Formula, System, Method, Remark, Energy relative to the separated atoms at R = 0.8 Å [eV], Energy relative to the separated atoms at R = 0.9 Å [eV], Energy relative to the separated atoms at R = 1 Å [eV], Energy relative to the separated atoms at R = 1.1 Å [eV], Energy relative to the separated atoms at R = 1.2 Å [eV], Energy relative to the separated atoms at R = 1.3 Å [eV]
an isolated pair of neutral B and Ca atoms, "lowest electronic state found, relative to the separate atoms", scalar-relativistic LDA, not checked against measurements, 66.11, 39.68, 24.11, 15.05, 9.740, 6.487